Calculated properties

Calculations on a K dopant on a Ga site in ordered Ga0.125Al0.875N in Cm, #8 (atomically ordered alloy, each species in equilibrium with its pure elemental phase) with rev-vdW-DF2 with HSE06 band edges (remark: not converged with the cell's size; not checked against measurements) yield a defect formation energy at mid-gap of 6.26 eV and a thermodynamically stable charge state at EF = E_VBM + Eg/2 of -2 e.
With RPBE//r2SCAN+rVV10, we obtain for the reaction Y-O-H* + SiMe3(NMe2) → Y-O-SiMe3* + HNMe2 (next cycle's ligand exchange; following O-H* + YCp3 → O-Y(C5H5)2* + CpH and then O-Y(C5H5)2* + H2O → O-Y(C5H5)(OH)* + CpH and then O-Y(C5H5)(OH)* + H2O → O-Y(OH)2* + CpH; the grafted Y is bonded to three O and one OH of the surface) on α-cristobalite SiO2(101) with a single-silanol density of 4.9 nm⁻² (periodic cell with a 1.63 nm² cross section) (remark: r2SCAN+rVV10 missed its lab check on barriers; a barrierless path may exist; a surface group had already gained or lost an atom, unlike in the equation; the reference surface relaxed to a lower form; the starting fragment isn't quite the equation's) a ΔE‡ relative to the adsorbed reactants of 1.44 eV, a TS energy relative to isolated reactants of 1.51 eV, an activation barrier for the reverse reaction, starting from the adsorbed products of 2.02 eV and an effective barrier with desorption included (largest climb from any state to a later one along the reaction path) of 1.51 eV.
Calculations on an O atom (neighbours Ga at 1.83 Å (which has 5 O), Ga at 1.92 Å (5 O), In at 2.16 Å (6 O)) in indium gallium oxide (amorphous, 1 In per 5 Ga) (quenched sample no. 4, free of defects, convolved with a 1 eV broadening function, energies calibrated on the observed peak of ZnO) with r2SCAN with a full core hole (remark: such values missed their lab check; a learned potential made the glass) yield a X-ray absorption onset E_onset at the O K edge (0.25 Mb criterion) of 532.37 eV, an absorption-weighted mean photon energy ⟨E⟩ at the O K edge from 528 to 548 eV of 538.94 eV, an E_peak (O K-edge XAS, peak 1 of 2) of 533.9 eV and an energy of the 2nd of 2 maxima in the oxygen K-edge X-ray absorption spectrum of 539.6 eV.
With HSE06 on r2SCAN geometries, we obtain for W_Ge at the 90° Shockley partial in Ge in Fd-3m, #227 (Burgers vector 1/6⟨112⟩, line along ⟨110⟩, glide plane (111), core structure: glide set, with the double-period reconstruction, one defect per 16.1 Å of line) (remark: the same calculation in r2SCAN missed its lab check in Si; an electronic state is unsure) a dislocation binding energy for a Fermi level 0.04 eV above the valence band maximum, positive if attractive of 0.75 eV and a dislocation binding energy for a Fermi level 0.61 eV above the valence band maximum, positive if attractive of 1.40 eV.
With r2SCAN ΔSCF on r2SCAN+rVV10 geometries, we obtain for an N atom (bonded to 2 C and Ti, and to Cu of the surface; one of 2 alike) of intact adsorbed Ti(NMe2)4 on clean (111) surface of copper (0.67 nm⁻² coverage) (remark: not checked against measurements) a N 1s BE shift vs. N bonded to 2 C and Ti in Ti(NMe2)4(g) (adsorbate-free surface WF added) of 0.42 eV, an initial-state part of the N 1s shift (relative to N bonded to 2 C and Ti in gaseous Ti(NMe2)4, after adding the adsorbate-free surface's work function) of 2.55 eV and a final-state (screening) part of the N 1s shift (relative to N bonded to 2 C and Ti in gaseous Ti(NMe2)4, after adding the adsorbate-free surface's work function) of -2.13 eV.
With r2SCAN+rVV10, we obtain for the reaction Si2H6(g) → SiH3* + SiH3* (dissociative adsorption; SiH3 goes to the Al adatom and SiH3 to the Al rest atom) at an adatom and the nearest rest atom (bare Al and bare Al) on clean AlN(0001)-(2×2) surface with Al adatoms (periodic cell with a 1.00 nm² cross section) (remark: the saddle may be that of another motion) a Δμ⊥ per cell (TS minus unreacted surface, positive toward vacuum) of 0.21 e Å.
With PBEsol on HSE06 geometries, we obtain for the S-Be pair (S_O–Be_Ga) in monoclinic Ga2O3 (charge 0, spin 1/2, on the Ga site with 4 O at a mean 1.84 Å and the O site with 3 Ga at a mean 1.91 Å, about Cs symmetry, nucleus: Ga with 5 O at 1.93 to 2.11 Å and 1 S at 2.32 Å, 2.32 Å from the atom with the most spin, mean of 2 alike) (remark: this charge is never the stable one; the isotropic part lacks core polarization) a ⁶⁹Ga isotropic hyperfine coupling of -45.3 MHz and a dipolar hyperfine coupling T(⁶⁹Ga) (A∥ = A_iso + 2T) of -0.57 MHz.
Calculations on the Ti-N pair (Ti_Mg–N_O) in MgO in Fm-3m, #225 (charge 0, spin 1/2, about C4v symmetry, nucleus: Ti with 1 N at 1.89 Å and 5 O at 2.13 to 2.20 Å, part of the defect and with the most spin) with DD-PBE0 on HSE06 geometries (remark: transition-metal guests' couplings missed their lab check; much of the isotropic part may be the PAW potential's error; the orbital term is left out, and may be large) yield an isotropic part of the ⁴⁷Ti hyperfine tensor of 51.0 MHz.
Calculations on a freestanding 2.35-nm-thick (112)-oriented thin film of Al3Hf in I4/mmm, #139 (Al3Ti-type (D0₂₂), 10 atomic layers, at 300 K, current direction [11-1]) with RPBE on rescaled r2SCAN geometries (remark: not checked against measurements) yield a ballistic electrical conductance per unit transverse length of 10.3 G₀/nm, a Sharvin conductance per unit cross section GSh/A of 0.335 ×10¹⁵ S/m², a ballistic conductance per unit area relative to bulk of 0.708 and a conductivity relative to bulk at the same constant relaxation time of 0.430.
Calculations on monoclinic (P21/c) ZrO2 with Lu on 6.25% of the cation sites and compensating vacancies on 1.56% of the O sites (clamped to the polar phase's (111) plane at +2% biaxial strain, in its own lowest orientation, one quasi-random Zr30Lu2O63 cell) with DFT (r2SCAN) (remark: not checked against measurements) yield an energy difference from the polar Pca2_1 film, E − E_film(Pca2_1) of -10.5 meV per formula unit.
With DFT (PBEsol), we obtain for migration of the Ru_Nb–V_Nb pair in bcc Nb (path: the lowest for long-range travel) (remark: a loosely converged saddle; an unconfirmed saddle; this method missed its lab check) a ΔVm (> 0 if the migration barrier rises under compression) of 0.8 Å3.
Calculations on the band of the symmetric Ti-Cl stretch of Cl bonded to Ru and Ti (mixed with the Ru-Cl stretch of Cl bonded to Ru and Ti; one mode per cell) at the reacting site before the step TiCl3* → TiCl2* + Cl* (earlier: TiCl4 dissociates at its bond to Cl) on clean (0001) surface of ruthenium (lateral cell size 1.0 nm²) with rev-vdW-DF2 yield a ⟨d⟩ of the stretching bonds of 2.326 Å.
Calculations on cyclo[C(CH2CH3)CH2CH2CH2CH2] adsorbate on the Al-terminated (100) surface of NiAl with rev-vdW-DF2 yield a net charge of the adsorbed species by Bader analysis of -0.84 e, an adsorption-induced work function change at a coverage of one adsorbate per 1.0 nm² of -0.45 eV and a top harmonic vibrational frequency of the adsorbed species of 3002 1/cm.
With ωB97X-D3(BJ), we obtain for gaseous Cr(CO)4(PF3)⁺ (doublet, cation of: tetracarbonyl(trifluorophosphine)chromium) (remark: a ground state's spin is unsure) a zero-point vibrational energy (ZPVE) of 1.188 eV.
Calculations on C on B's site next to O on N's site in BN in F-43m (charge -1, spin 1/2, about Cs symmetry, nucleus: B with 4 N at 1.55 to 1.61 Å, 2.6 Å from the atom with the most spin, mean of 2 alike) with r2SCAN on HSE06 geometries (remark: in a test radical the isotropic part was over 25% off the all-electron value) yield an a_iso(¹¹B) of 22.2 MHz and a ¹¹B anisotropic hyperfine constant b (A∥ = a + 2b) of 2.27 MHz.
Calculations on the S-N pair (S_O–N_O) in B4 ZnO (charge +2, spin 1/2, about C1 symmetry, nucleus: Zn with 3 O at 1.91 to 1.95 Å and 1 S at 2.38 Å, 3.3 Å from the atom with the most spin) with DD-PBE0 on HSE06 geometries yield a ⁶⁷Zn quadrupolar coupling constant CQ of 35.8 MHz and a Voronoi spin population of the atom of 0.023 electrons.
Calculations on RuCl3 adsorbed on Al/Ru-terminated RuAl(110) with rev-vdW-DF2 (remark: this method missed its lab check on binding energies; some starts fell apart, so it may be short-lived) yield a harmonic ΔG_ads at 200 °C, 10 Pa of -3.49 eV, a harmonic ΔG_ads at 300 °C, 10 Pa of -3.19 eV and a harmonic ΔG_ads at 400 °C, 10 Pa of -2.90 eV.
Calculations on an ordered monolayer of the carboxylic acid C7H5F9O2 (R-COOH → RCOO* + H*, R = 1H,1H,2H,2H-perfluorohexyl, H* on a surface anion) on (-111) face of bare monoclinic ZrO2 (grafting density 2.25 molecules/nm², 1 per simulation cell) with optB88-vdW on rev-vdW-DF2 geometries (remark: not checked against measurements) yield a SAM formation energy per molecule vs the unfunctionalized surface and gas-phase precursor (negative if exothermic) of -3.14 eV.
With harmonic transition-state theory on rev-vdW-DF2, we obtain for the dissociation of adsorbed MoO(OH)I2 into adsorbed MoO2I2 and H on Mo(111) (remark: this method missed its lab check on barriers) a log10 of the forward rate constant in s⁻¹ at 200 °C of 1.8, a log10 of the forward rate constant in s⁻¹ at 300 °C of 3.7 and a log10 of the forward rate constant in s⁻¹ at 400 °C of 5.0.
With RPBE on rescaled r2SCAN geometries, we obtain for a freestanding 1.73-nm-thick (111)-oriented thin film of AuAl2 in Fm-3m, #225 (slab of 15 atomic planes cleaved to leave Al 0.87 Å above the underlying Au plane on each face, conduction along [1-21] at 300 K) (remark: not checked against measurements) a ballistic electrical conductance per unit transverse length of 14.2 G₀/nm, a Sharvin conductance per unit cross section GSh/A of 0.626 ×10¹⁵ S/m², a ballistic conductance per unit area relative to bulk of 0.859 and a conductivity relative to bulk at the same constant relaxation time of 0.689.
Calculations on SiBr4 + TiCl4 → SiBr3Cl + TiBrCl3 (gas-phase ligand exchange) with transition-state theory with Eckart tunneling on ωB97M-V//ωB97X-D3(BJ) (remark: not checked against measurements) yield a base-10 logarithm of the high-pressure-limit probability of reaction per collision at 100 °C of -22.5, a base-10 logarithm of the high-pressure-limit probability of reaction per collision at 200 °C of -18.9, a base-10 logarithm of the high-pressure-limit probability of reaction per collision at 300 °C of -16.5 and a base-10 logarithm of the high-pressure-limit probability of reaction per collision at 400 °C of -14.8.
With RPBE//rev-vdW-DF2, we obtain for the reaction 9 Cu(P(CH3)3)Cp(g) + 15/2 [AlH(CH3)2]2(g) → Cu9Al4(s) + 3 Al(CH3)2Cp(g) + 8 Al(CH3)3(g) + 6 CpH(g) + 9 P(CH3)3(g) + 9/2 H2(g) (remark: this method missed its lab check, putting depositions too far uphill) an electronic energy of reaction of -2.29 eV, a ΔG at 200 °C with each gas at 1 bar of -12.01 eV, a ΔG at 300 °C with each gas at 1 bar of -13.90 eV and a ΔG at 400 °C with each gas at 1 bar of -15.76 eV.
With PBEsol on r2SCAN geometries, we obtain for dissolved Re in Pd2Si in P-62m (rich limits set by the pure elements or spontaneous vacancies, ignoring other compounds) (remark: the same calculation in r2SCAN missed its lab check) an activation energy for Pd-vacancy-mediated diffusion at equilibrium under Pd-rich conditions, referenced to the most stable site of 3.06 eV and an equilibrium activation energy Q for diffusion via Pd vacancies in the Si-rich limit, measured from its lowest-energy site of 1.90 eV.
Calculations on oxygen interstitial (O_i) in amorphous In2O3 (site hosting a peroxo group at defect charge 0, one O bound to two In (2.21, 2.42 Å) and the other to three In (2.25, 2.32, 2.56 Å)) with HISS (remark: a learned potential made the glass; not checked against measurements, and a related check on crystals missed; a single hole may be bound too weakly; one site in one model) yield an acceptor level (−1/0) below Ec of 1.15 eV, a double acceptor level (−2/−1) below Ec of 1.48 eV, an acceptor level (−1/0) above Ev of 1.68 eV and a double acceptor level (−2/−1) above Ev of 1.35 eV.
With rev-vdW-DF2, we obtain for an ordered monolayer of the carboxylic acid C7HF5O2 (R-COOH → RCOO* + ½ H2, R = pentafluorophenyl) on bare W(110) (4.04 molecules per nm², 2 per cell) a ⟨N_bonds⟩ (molecule–surface) of 2 per molecule and a mean d(O_mol–W_surf) of 2.07 Å.
With DFT (r2SCAN), we obtain for C in an interstitial position in α-Al2O3 (most stable configuration of each charge state) (remark: not checked against measurements) a lowest principal value of the force dipole tensor at defect charge q = 0 (positive when it dilates the crystal) of 13.5 eV, an intermediate principal elastic dipole component, charge 0 (sign convention: positive = expansive) of 15.7 eV and a P1 in the 0 charge state (elastic dipole principal values ordered P1 ≥ P2 ≥ P3, positive for dilatation of the crystal) of 27.9 eV.
Calculations on the Rh(acac)(CO)2/Si2H6 thermal ALD process for Rh on Rh(100) (doses: 10 Pa for 2 s then 100 Pa for 10 s, with 5 s purges, acac: acetylacetonate) with a mean-field microkinetic model on r2SCAN+rVV10//rev-vdW-DF2 (worse than guessing on published processes) (remark: this model missed its lab check; the model has no sink for the precursor's carbon, so any that stays limits growth; saturation is unsure, as dense layers rebuild the surface; no growth of Rh, with solid RhSi favoured; that may be false, as this functional puts deposition too far uphill) yield a net areal density of Rh atoms added per cycle at 100 °C of 0.0058 atoms/nm², a net areal density of Rh atoms added per cycle at 200 °C of 0.00 atoms/nm², a net areal density of Rh atoms added per cycle at 300 °C of 0.00 atoms/nm² and a net areal density of Rh atoms added per cycle at 400 °C of 0.00 atoms/nm².
With harmonic transition-state theory on rev-vdW-DF2, we obtain for the surface reaction SiH3CH3_ad → SiH2CH3_ad + H_ad on Si-terminated Mo3Si(110) in the presence of 17.7 coadsorbed F per nm² (simulation cell of 1.35 nm² in the surface plane) (remark: this method missed its lab check on clean surfaces' barriers; the surface itself rearranges; the layer rearranges into a higher form than its reference, and a lower one may exist; an adsorbed state may be short-lived) a log10 of the site-normalized backward rate constant in s⁻¹ at unit coverages, 300 °C of 2.7.
With binary-encounter-Bethe (BEB) theory on G0W0 levels//ωB97X-D3(BJ), we obtain for gaseous Al(tBu)2 (name: bis(tert-butyl)aluminium) (remark: this method missed its lab check) a total electron-impact ionization cross section at the peak of 28.1 Å².
Calculations on a pair made of a vanadium dopant on a Si site and a Be dopant on a Si site in 4H-SiC (4H polytype, charge -2, spin 1/2, on the hexagonal site of Si and the quasi-cubic site of Si, about Cs symmetry, nucleus: C with 2 Si at 1.83 Å, 1 V at 1.85 Å and 1 Be at 1.96 Å, 1.85 Å from the atom with the most spin) with DD-PBE0 on HSE06 geometries yield a ¹³C Fermi contact term a of -21.2 MHz, a dipolar ¹³C hyperfine coupling constant T (A∥ = a_iso + 2T) of -2.89 MHz and a Voronoi spin population of the atom of -0.056 electrons.
With collision-limit rate theory on PW6B95-D3(BJ)//ωB97X-D3(BJ), we obtain for the reaction of Nb(NH2)2F3 with NH3 to form Nb(NH2)3F2 and HF in the gas phase (remark: the same calculation in ωB97M-V missed its lab check on rates; no saddle was found, and the real rate may be far lower; a second search found a slower path, over a saddle) a log10 of an upper limit on the rate constant (cm³ molecule⁻¹ s⁻¹) at 100 °C in the high-pressure limit of -21.8, a log10 of an upper limit on the rate constant (cm³ molecule⁻¹ s⁻¹) at 200 °C in the high-pressure limit of -19.2, a log10 of an upper limit on the rate constant (cm³ molecule⁻¹ s⁻¹) at 300 °C in the high-pressure limit of -17.5 and a log10 of an upper limit on the rate constant (cm³ molecule⁻¹ s⁻¹) at 400 °C in the high-pressure limit of -16.2.
Calculations on the reaction Ir(C2H4)2(Cp)* + O* → Ir(cyclo[CCHCHCHCH])(C2H4)2* + OH* on Ir(211) precovered with 7.7 O per nm² (1.82 nm² cell) with harmonic transition-state theory on optB88-vdW//rev-vdW-DF2 (remark: the same calculation in rev-vdW-DF2 missed its lab check on clean surfaces' barriers; the barrier may be too high, as the path starts above the reactants' lowest state; may be too fast, as any rise to the separated fragments isn't counted) yield a 200 °C forward rate constant per site at unit coverages, log10(k/s⁻¹) of 1.1, a 300 °C forward rate constant per site at unit coverages, log10(k/s⁻¹) of 3.2 and a 400 °C forward rate constant per site at unit coverages, log10(k/s⁻¹) of 4.6.